DFT results

According to r²SCAN+rVV10, a short-circuited TiN(111)/ZrO2(001)/TiN(111) capacitor with a polar Pca2_1 film and Ti-terminated electrodes (8 cation planes thick, rock-salt TiN strained to fit the film, abrupt single-domain model, polarization counted from cubic fluorite, with 1/2 F added for each outermost cation at its top interface, polarized toward the top interface) (remark: not checked against measurements; includes any change in the interface's reconstruction) has an energy change from the stoichiometric interface (relative to F2 at 0 K, uncorrected) of -5.07 eV per F added.